Calculated properties

Calculations on H3 O3 Sc1 (P2$_{1}$/c) with PBE+D3(BJ) yield a density ρ of 2.527 g/cm3, a mean NN distance of 1.150 Å, an a-axis length of 4.816 Å, a cell length b of 9.621 Å, a c of 5.532 Å and a conventional-cell β of 100.2 deg. Measurements on H3 O3 Sc1 (Im-3) find a density of 2.65 g/cm³. With DFT-PBEsol, we obtain for B1 C1 Cu1 Ru1 (Amm2) a density ρ of 8.685 g/cm3, a mean NN distance of 1.877 Å, an a-axis length of 2.730 Å, a cell length b of 3.513 Å, a c of 7.474 Å and an average distance from the Ru site to its 7 nearest neighbors of 2.293 Å. Calculations on Ge1 O2 Pb1 (Pnma) with rev-vdW-DF2 yield a density ρ of 7.553 g/cm3, a mean NN distance of 2.002 Å, an a-axis length of 5.266 Å, a cell length b of 4.523 Å, a c of 11.51 Å and an average distance from the Pb site to its 4 nearest neighbors of 2.413 Å. Calculations on zinc-blende PbTe (F-43m) with DFT-PBE yield a density ρ of 5.670 g/cm3, a mean NN distance of 3.170 Å, an a-axis length of 7.320 Å and a shortest Pb–X distance (X any atom) of 3.170 Å. In the lab, PbTe (cubic, Fm-3m) shows a density of 8.164 g/cm³ (298 K). Calculations on Ni4InGaZn2 (Pmmm) with DFT-PBEsol yield a density ρ of 9.142 g/cm3, a mean NN distance of 2.494 Å, an a-axis length of 2.905 Å, a cell length b of 5.533 Å, a c of 6.216 Å and an average distance from the Zn site to its 8 nearest neighbors of 2.521 Å. Calculations on As2 Pb1 Si1 (R3m) with DFT-PBEsol yield a density ρ of 5.968 g/cm3, a mean NN distance of 2.533 Å, an a-axis length of 4.434 Å, a c of 18.89 Å and an average distance from the As site to its 4 nearest neighbors of 2.656 Å. Calculations on CsCl-type lithium auride with DFT-PBE yield a density ρ of 11.12 g/cm3, a mean NN distance of 2.704 Å, an a-axis length of 3.123 Å and an average distance from the Au site to its 8 nearest neighbors of 2.704 Å. With DFT-PBE, we obtain for In2GaAlP2As2 (Cm) a density ρ of 4.475 g/cm3, a mean NN distance of 2.461 Å, an a-axis length of 13.57 Å, a cell length b of 8.258 Å, a c of 9.837 Å and a conventional-cell β of 133.6 deg. Calculations on ZrMoCN (R3m) with DFT-PBE yield a density ρ of 7.778 g/cm3, a mean NN distance of 2.217 Å, an a-axis length of 3.187 Å, a c of 15.53 Å and an average distance from the Zr site to its 6 nearest neighbors of 2.277 Å. With rev-vdW-DF2, we obtain for B1 In1 N2 (P$\bar{6}$m2) a density ρ of 4.406 g/cm3, a mean NN distance of 1.879 Å, an a-axis length of 3.254 Å, a c of 6.315 Å and an average distance from the In site to its 3 nearest neighbors of 1.879 Å. Calculations on In1 Li2 Rh1 (F$\bar{4}$3m) with DFT-PBEsol yield a density ρ of 6.379 g/cm3, a mean NN distance of 2.695 Å, an a-axis length of 6.224 Å and an average distance from the Rh site to its 8 nearest neighbors of 2.695 Å. Calculations on Nb1 Ni1 Si1 (P4$_{2}$22) with DFT-PBE yield a density ρ of 6.379 g/cm3, a mean NN distance of 2.440 Å, an a-axis length of 5.720 Å and a c of 5.718 Å.